With r²SCAN, we obtain for tetragonal lithium copper germanide (LiCuGe) (I4mm) a density of 5.90 g/cm3, a cohesive energy of 3.22 eV per atom and an electronic density of states at the Fermi level N(E_F) of 0.295 per eV per atom.
With optB86b-vdW, we obtain for rhombohedral WMo3Se4I4 (R3m) a density of 7.42 g/cm3 and an energy relative to competing phases of 26 meV/atom.
Calculations on CrVO4-type thallium(III) phosphate with r²SCAN yield a density of 6.31 g/cm3, an energy relative to competing phases of -60 meV/atom and a cohesive energy of 4.57 eV per atom.
With r2SCAN+rVV10, we obtain for tetragonal tantalum cobalt telluride (Ta8CoTe) (P4/nmm) a density of 14.89 g/cm3, an energy relative to competing phases of 58 meV/atom, a cohesive energy of 7.50 eV per atom and an electronic density of states at the Fermi level N(E_F) of 0.74 per eV per atom.
Calculations on trigonal lithium metaborate (P3121) with r²SCAN yield a density of 2.94 g/cm3 and a cohesive energy of 5.79 eV per atom. In experiments on LiBO2 (phase not stated), the density is 2.18 g/cm³ (298 K, monoclinic).
Calculations on triclinic iron ruthenium fluoride (FeRuF6) (P-1) with r2SCAN+rVV10 yield a density of 4.37 g/cm3, an energy relative to competing phases of 56 meV/atom and a cohesive energy of 4.32 eV per atom.
Calculations on orthorhombic nitrous anhydride (P212121) with r2SCAN+D4 yield a density of 1.80 g/cm3 and an energy relative to competing phases of 172 meV/atom. Measurements on N2O3 (solid) find a density of 1.782 g/cm³ (78 K).
With r²SCAN, we obtain for antifluorite lithia a density of 2.08 g/cm3, an energy relative to competing phases of -315 meV/atom and a cohesive energy of 3.98 eV per atom. Measurements on it find a density of 2013 kg/m³ (298 K) and a cohesive energy of 4.033 eV per atom.
With r2SCAN+U+rVV10, we obtain for triclinic iron thorium bromide (FeThBr6) (P1) a density of 4.93 g/cm3 and an energy relative to competing phases of 48 meV/atom.
Calculations on hexagonal rubidium beryllium niobium oxide (RbBeNbO4) (P63) with r²SCAN yield a density of 3.65 g/cm3, an energy relative to competing phases of 64 meV/atom and a cohesive energy of 5.93 eV per atom.
Calculations on tetragonal CuBe2AsS (P4/nmm) with r2SCAN+rVV10 yield a density of 4.23 g/cm3, an energy relative to competing phases of 195 meV/atom and a cohesive energy of 4.00 eV per atom.
Calculations on monoclinic Ba2Cu(PO4)2 (C2/m) with r²SCAN yield a density of 4.21 g/cm3, an energy relative to competing phases of -12 meV/atom and a cohesive energy of 5.56 eV per atom.